When SnSb2Te4 (R-3m) is calculated with r²SCAN's bands fitted to HSE06's (with spin-orbit coupling), the energy gap Eg of the band structure used, at the HSE06+SOC level is 0.17 eV.
When BeCdGe2P4 (I-4) is calculated with r²SCAN's bands fitted to HSE06's (with spin-orbit coupling), the energy gap Eg of the band structure used, at the HSE06+SOC level is 1.71 eV.
When chalcopyrite LiInTe₂ is calculated with r²SCAN's bands fitted to HSE06's (with spin-orbit coupling), the energy gap Eg of the band structure used, at the HSE06+SOC level is 2.02 eV.
We ran r²SCAN's bands fitted to HSE06's (with spin-orbit coupling) on Ba₂GeAs₂ (#14) and found that its energy gap Eg of the band structure used, at the HSE06+SOC level is 0.91 eV.
We ran r²SCAN's bands fitted to HSE06's (with spin-orbit coupling) on CaCu₂O₄ (#88) and found that its energy gap Eg of the band structure used, at the HSE06+SOC level is 2.25 eV.
When InS (P63/mmc) is calculated with r²SCAN's bands fitted to HSE06's (with spin-orbit coupling), the energy gap Eg of the band structure used, at the HSE06+SOC level is 1.63 eV.
We ran r²SCAN's bands fitted to HSE06's (with spin-orbit coupling) on Ga₄SnSb₂Te (#82) (temperature: 900, bands: hse06, carriers: electrons, doping: 19) and found that its energy gap Eg of the band structure used, at the HSE06+SOC level is 0.52 eV.
We ran r²SCAN's bands fitted to HSE06's (with spin-orbit coupling) on Cu2Mg3(AsO4)4 (P1) and found that its energy gap Eg of the band structure used, at the HSE06+SOC level is 1.99 eV.
When GeSiO₄ (#82) is calculated with r²SCAN's bands fitted to HSE06's (with spin-orbit coupling), the energy gap Eg of the band structure used, at the HSE06+SOC level is 6.74 eV.
When ZnInAsSe (#160) is calculated with r²SCAN's bands fitted to HSE06's (with spin-orbit coupling), the energy gap Eg of the band structure used, at the HSE06+SOC level is 0.97 eV.
When Mg₂SeS (#33) (temperature: 600, bands: hse06, carriers: electrons, doping: 19) is calculated with r²SCAN's bands fitted to HSE06's (with spin-orbit coupling), the energy gap Eg of the band structure used, at the HSE06+SOC level is 3.94 eV.
When PbSc₂Te₄ (#12) is calculated with r²SCAN's bands fitted to HSE06's (with spin-orbit coupling), the energy gap Eg of the band structure used, at the HSE06+SOC level is 0.50 eV.
We ran r²SCAN's bands fitted to HSE06's (with spin-orbit coupling) on wurtzite-derived Zn₃MoN₄ and found that its energy gap Eg of the band structure used, at the HSE06+SOC level is 3.28 eV.
When Na₂CdSnS₄ (#82) is calculated with r²SCAN's bands fitted to HSE06's (with spin-orbit coupling), the energy gap Eg of the band structure used, at the HSE06+SOC level is 2.97 eV.
When Sc2TeS2 (Immm) is calculated with r²SCAN's bands fitted to HSE06's (with spin-orbit coupling), the energy gap Eg of the band structure used, at the HSE06+SOC level is 1.43 eV.
We ran r²SCAN's bands fitted to HSE06's (with spin-orbit coupling) on hexagonal LiI and found that its energy gap Eg of the band structure used, at the HSE06+SOC level is 5.12 eV.
When zinc-blende CdS (#216) is calculated with r²SCAN's bands fitted to HSE06's (with spin-orbit coupling), the energy gap Eg of the band structure used, at the HSE06+SOC level is 2.08 eV.
When LaBiO₄ (#15) is calculated with r²SCAN's bands fitted to HSE06's (with spin-orbit coupling), the energy gap Eg of the band structure used, at the HSE06+SOC level is 2.71 eV.
We ran r²SCAN's bands fitted to HSE06's (with spin-orbit coupling) on Rb₅AgI₄ (#139) and found that its energy gap Eg of the band structure used, at the HSE06+SOC level is 2.19 eV.
When KNaTe (Pnma) is calculated with r²SCAN's bands fitted to HSE06's (with spin-orbit coupling), the energy gap Eg of the band structure used, at the HSE06+SOC level is 2.59 eV.
We ran r²SCAN's bands fitted to HSE06's (with spin-orbit coupling) on Ga₄SiSb₂Te (#121) and found that its energy gap Eg of the band structure used, at the HSE06+SOC level is 0.89 eV.
We ran r²SCAN's bands fitted to HSE06's (with spin-orbit coupling) on HgBeS₂ (#122) and found that its energy gap Eg of the band structure used, at the HSE06+SOC level is 2.52 eV.
When Ag2In2TeS3 (C2) is calculated with r²SCAN's bands fitted to HSE06's (with spin-orbit coupling), the energy gap Eg of the band structure used, at the HSE06+SOC level is 1.29 eV.
We ran r²SCAN's bands fitted to HSE06's (with spin-orbit coupling) on Cu₂ZrSe₂S (#12) and found that its energy gap Eg of the band structure used, at the HSE06+SOC level is 1.15 eV.
We ran r²SCAN's bands fitted to HSE06's (with spin-orbit coupling) on HgCd2Se2S (Cmc21) and found that its energy gap Eg of the band structure used, at the HSE06+SOC level is 1.17 eV.
When CaBiO₃ (#146) is calculated with r²SCAN's bands fitted to HSE06's (with spin-orbit coupling), the energy gap Eg of the band structure used, at the HSE06+SOC level is 2.80 eV.
When Ag₂AlBS₄ (#82) is calculated with r²SCAN's bands fitted to HSE06's (with spin-orbit coupling), the energy gap Eg of the band structure used, at the HSE06+SOC level is 3.20 eV.
We ran r²SCAN's bands fitted to HSE06's (with spin-orbit coupling) on CuCdGaS3 (Cc) (temperature: 600, bands: hse06, carriers: holes, doping: 19) and found that its energy gap Eg of the band structure used, at the HSE06+SOC level is 1.75 eV.
We ran r²SCAN's bands fitted to HSE06's (with spin-orbit coupling) on stannite Cu2ZnSiTe4 (I-42m) and found that its energy gap Eg of the band structure used, at the HSE06+SOC level is 0.84 eV.
We ran r²SCAN's bands fitted to HSE06's (with spin-orbit coupling) on BeCdSn₂P₄ (#82) and found that its energy gap Eg of the band structure used, at the HSE06+SOC level is 1.57 eV.
When LaInO₃ (#185) is calculated with r²SCAN's bands fitted to HSE06's (with spin-orbit coupling), the energy gap Eg of the band structure used, at the HSE06+SOC level is 3.62 eV.
When Hg₂CdZnS₄ (#82) (temperature: 600, bands: hse06, carriers: electrons, doping: 19) is calculated with r²SCAN's bands fitted to HSE06's (with spin-orbit coupling), the energy gap Eg of the band structure used, at the HSE06+SOC level is 1.46 eV.